Simulation summary

| crystal | symmetry | case | method | remark | isotropic ⁶⁹Ga hyperfine coupling a [MHz] | axial ⁶⁹Ga hyperfine coupling b (A∥ = a + 2b) [MHz] |
|---|---|---|---|---|---|---|
| hexagonal GaN | - | Re dopant on a Ga site, charge +2, spin 1, about C3v symmetry, nucleus: Ga with 4 N at 1.93 to 2.03 Å, 3.27 Å from the atom with the most spin, mean of 3 alike | r2SCAN on HSE06 geometries | the isotropic part lacks core polarization; in a test radical the isotropic part was over 25% off the all-electron value | 35.1 | 3.28 |
| beta-Ga2O3 | C2/m | Te on O's site, charge +1, spin 1/2, on the O site with 3 Ga at a mean 1.91 Å, about Cs symmetry, nucleus: Ga with 4 O at 1.82 to 1.89 Å, 3.12 Å from the atom with the most spin, mean of 2 alike | hybrid DFT (HSE06) | this charge is never the stable one; the isotropic part lacks core polarization | -28.3 | 0.96 |
| zinc-blende GaAs | F-43m | defect pair of a Ga-site vacancy and a Se dopant on an As site, charge -1, spin 1/2, about Cs symmetry, nucleus: Ga with 4 As at 2.43 to 2.47 Å, 2.43 Å from the atom with the most spin, mean of 2 alike | PBEsol on HSE06 geometries | probably depends on the cell's size; the isotropic part lacks core polarization | -11.9 | 1.72 |